{"formula": "TiPt2Se3Te3", "sg": "P3m1", "xc": "BEEF-vdW", "density of states N(E) averaged over approximately EF ± 0.2 eV [states/eV per atom]": 0.291}
{"formula": "HfAgCu", "sg": "P4/nmm", "xc": "r²SCAN", "density of states N(E) averaged over approximately EF ± 0.2 eV [states/eV per atom]": 0.507, "orientationally averaged unscreened plasma frequency [eV]": 3.121, "basal-plane Drude plasma energy ħω_p [eV]": 3.479, "Drude plasma frequency for light polarized along c [eV]": 2.237, "bulk resistivity × MFP, directional mean [10⁻¹⁶ Ω m²]": 21.39, "ρλ figure of merit for basal-plane transport [10⁻¹⁶ Ω m²]": 16.54}
{"formula": "Cu3Au-type NbIr3", "xc": "WC", "density of states N(E) averaged over approximately EF ± 0.2 eV [states/eV per atom]": 0.398, "average band velocity magnitude at EF [10⁵ m/s]": 6.080}
{"formula": "LaCu2Ga3", "sg": "P6/mmm", "xc": "PBEsol", "density of states N(E) averaged over approximately EF ± 0.2 eV [states/eV per atom]": 0.308, "G_VRH [GPa]": 50.52, "polycrystalline Young's modulus (Hill) [GPa]": 129.6, "second-order elastic constant C11 [GPa]": 148.9, "second-order elastic constant C12 [GPa]": 73.98, "second-order elastic constant C13 [GPa]": 67.13}
{"formula": "NbW3", "sg": "Immm", "case": "at 8 GPa", "xc": "LDA", "density of states N(E) averaged over approximately EF ± 0.2 eV [states/eV per atom]": 0.394, "average band velocity magnitude at EF [10⁵ m/s]": 7.930}
{"formula": "MoRu", "sg": "Pmma", "xc": "LDA", "density of states N(E) averaged over approximately EF ± 0.2 eV [states/eV per atom]": 1.187, "average band velocity magnitude at EF [10⁵ m/s]": 3.874}
{"formula": "Ba2Sr2Ag", "sg": "P4/mmm", "xc": "LDA", "density of states N(E) averaged over approximately EF ± 0.2 eV [states/eV per atom]": 1.004}
{"formula": "PtZn3", "sg": "P-6m2", "xc": "HSE06", "density of states N(E) averaged over approximately EF ± 0.2 eV [states/eV per atom]": 0.271, "average band velocity magnitude at EF [10⁵ m/s]": 8.578}
{"formula": "Zn2GaAl", "sg": "C2/m", "case": "at 12 GPa", "xc": "HSE06", "density of states N(E) averaged over approximately EF ± 0.2 eV [states/eV per atom]": 0.257, "average band velocity magnitude at EF [10⁵ m/s]": 15.23}
{"formula": "Pt3Ge", "sg": "Pm-3m", "case": "using the Ni3Ge cell parameters", "xc": "PBEsol", "density of states N(E) averaged over approximately EF ± 0.2 eV [states/eV per atom]": 0.275, "average band velocity magnitude at EF [10⁵ m/s]": 4.889}
{"formula": "BaZnGa2Al", "sg": "I-4m2", "xc": "LDA", "density of states N(E) averaged over approximately EF ± 0.2 eV [states/eV per atom]": 0.315}
{"formula": "TaVPt6", "sg": "Cmmm", "case": "+2.4% biaxial strain in (001), no Poisson relaxation", "xc": "HSE12s", "density of states N(E) averaged over approximately EF ± 0.2 eV [states/eV per atom]": 0.441, "near-EF spin polarization [%]": 14.40, "maximum atom-resolved spin moment [μB]": 1.953, "strain energy Es [meV/atom]": 62.73, "⟨σ∥⟩ (tension positive) [GPa]": 12.75}
{"formula": "CaZnSn", "sg": "P63/mmc", "xc": "r2SCAN-L", "density of states N(E) averaged over approximately EF ± 0.2 eV [states/eV per atom]": 0.169}
{"formula": "InB3N2As2", "sg": "P3m1", "xc": "r2SCAN-L", "density of states N(E) averaged over approximately EF ± 0.2 eV [states/eV per atom]": 0.064}
{"formula": "Ni2CuSn", "sg": "P63/mmc", "xc": "BEEF-vdW", "density of states N(E) averaged over approximately EF ± 0.2 eV [states/eV per atom]": 0.645}
{"formula": "HfZrTa2N4", "sg": "Pmm2", "xc": "AM05", "density of states N(E) averaged over approximately EF ± 0.2 eV [states/eV per atom]": 0.299}
{"formula": "Cu3Zn2Sb", "sg": "P-3m1", "xc": "r²SCAN", "density of states N(E) averaged over approximately EF ± 0.2 eV [states/eV per atom]": 0.306, "orientationally averaged unscreened plasma frequency [eV]": 8.291, "basal-plane Drude plasma energy ħω_p [eV]": 7.581, "Drude plasma frequency for light polarized along c [eV]": 9.556, "bulk resistivity × MFP, directional mean [10⁻¹⁶ Ω m²]": 8.213, "ρλ figure of merit for basal-plane transport [10⁻¹⁶ Ω m²]": 9.590}
{"formula": "NiCu3", "sg": "Pmmm", "xc": "LDA", "density of states N(E) averaged over approximately EF ± 0.2 eV [states/eV per atom]": 0.530, "average band velocity magnitude at EF [10⁵ m/s]": 4.624}
{"formula": "L12 TaRh3", "sg": "Pm-3m", "case": "uniaxially strained by -2.4% along [001]", "xc": "r2SCAN+rVV10", "density of states N(E) averaged over approximately EF ± 0.2 eV [states/eV per atom]": 0.480, "average band velocity magnitude at EF [10⁵ m/s]": 5.628, "strain energy Es [meV/atom]": 8.960, "uniaxial stress (+ tensile, − compressive) [GPa]": -8.131}
{"formula": "Ti3WC2As2", "sg": "P3m1", "xc": "HSE06", "density of states N(E) averaged over approximately EF ± 0.2 eV [states/eV per atom]": 0.172}
{"formula": "VNbC2", "sg": "I41/amd", "case": "using the TaNbC2 cell parameters", "xc": "LDA", "density of states N(E) averaged over approximately EF ± 0.2 eV [states/eV per atom]": 0.608}
{"formula": "NbRu3", "sg": "P63/mmc", "xc": "r²SCAN", "density of states N(E) averaged over approximately EF ± 0.2 eV [states/eV per atom]": 1.293}
{"formula": "In2AgZn", "sg": "P4mm", "xc": "r2SCAN+SOC", "density of states N(E) averaged over approximately EF ± 0.2 eV [states/eV per atom]": 0.354}
{"formula": "PbO2", "sg": "C2/m", "xc": "PBEsol", "density of states N(E) averaged over approximately EF ± 0.2 eV [states/eV per atom]": 0.138}
{"formula": "BaSrPt2Ge6", "sg": "Amm2", "case": "uniaxially strained by -1.5% along [001]", "xc": "r²SCAN", "density of states N(E) averaged over approximately EF ± 0.2 eV [states/eV per atom]": 0.318}
{"formula": "β-LiAl", "sg": "Fd-3m", "xc": "HSE06", "remark": "doubtful: the k-mesh, or the interpolation on it, may be too coarse", "density of states N(E) averaged over approximately EF ± 0.2 eV [states/eV per atom]": 0.123}
{"formula": "Sc3Os3Ge2Si", "sg": "P-62m", "xc": "WC", "density of states N(E) averaged over approximately EF ± 0.2 eV [states/eV per atom]": 0.249}
{"formula": "BaTaO3", "sg": "Pm-3m", "case": "using the BaScO3 cell parameters", "xc": "mBEEF", "density of states N(E) averaged over approximately EF ± 0.2 eV [states/eV per atom]": 0.271}
{"formula": "ZnNi2Sb", "sg": "Fm-3m", "xc": "PBEsol", "density of states N(E) averaged over approximately EF ± 0.2 eV [states/eV per atom]": 0.353, "average band velocity magnitude at EF [10⁵ m/s]": 6.902, "G_VRH [GPa]": 29.74, "polycrystalline Young's modulus (Hill) [GPa]": 83.69, "second-order elastic constant C11 [GPa]": 169.9, "second-order elastic constant C12 [GPa]": 140.2}
{"formula": "1T-TaTe2", "sg": "P-3m1", "xc": "SCAN+rVV10", "density of states N(E) averaged over approximately EF ± 0.2 eV [states/eV per atom]": 0.578, "average band velocity magnitude at EF [10⁵ m/s]": 5.258}
{"formula": "HfTiPd2W2", "sg": "Imm2", "case": "+2.25% uniaxial strain along [010], other dimensions held", "xc": "r²SCAN", "density of states N(E) averaged over approximately EF ± 0.2 eV [states/eV per atom]": 1.040, "strain energy Es [meV/atom]": 8.835, "uniaxial stress (+ tensile, − compressive) [GPa]": 6.825}
{"formula": "D022 VNi3", "sg": "I4/mmm", "case": "+1.12% shear deformation between [100] and [001]", "xc": "r2SCAN+rVV10", "density of states N(E) averaged over approximately EF ± 0.2 eV [states/eV per atom]": 0.608, "average band velocity magnitude at EF [10⁵ m/s]": 2.935, "strain energy Es [meV/atom]": 0.660, "shear stress τ [GPa]": 1.755}